Within r²SCAN+rVV10, the reaction O-H* + HfCp(NMe2)3 → O-Hf(NMe2)3* + CpH (HfCp(NMe2)3 = (cyclopentadienyl)tris(dimethylamido)hafnium) on a-HfO$_{2}$ with an OH site density of 6.7 sites/nm² (A = 1.19 nm² per cell) (remark: crowded by its periodic images; one patch of a glass that a learned potential made; other bonds change too) is found to have a Bader charge of the reacting Hf atom at the transition state of 2.45 e.